With DD-PBE0 on HSE06 geometries, we obtain for Ca on Al's site next to Ga on Al's site in wurtzite AlN in P63mc (charge 0, spin 1/2, about C1 symmetry, nucleus: Al with 4 N at 1.86 to 1.93 Å, 1.93 Å from the atom with the most spin) (remark: the isotropic part lacks core polarization) an isotropic ²⁷Al hyperfine coupling a of -22.0 MHz and an axial ²⁷Al hyperfine coupling b (A∥ = a + 2b) of 0.92 MHz.